Calculated properties

crystal	system	functional	remark	O 1s binding energy shift in the initial-state approximation, relative to the O mean in the pristine film [eV]	initial-state O 1s core-level binding energy shift relative to the same atom in the defect-free structure [eV]
amorphous InGaZnO₄ generated with a cooling rate of 3 K/ps	O atom (bonded to 1 In, 2 Ga and 1 Zn; 2.82 Å from the defect) at an O vacancy (charge +2; the missing O was bonded to 2 In, 1 Ga and 1 Zn; nearest metals In at 2.3 Å, Zn at 2.4 Å, In at 2.4 Å, Ga at 2.7 Å and Zn at 3.2 Å)	DFT-r2SCAN	not checked against measurements; a learned potential made the glass; without the cell's charged background, about 0.2 eV higher per unit of positive charge; with the core hole its sign may differ	0.81	0.17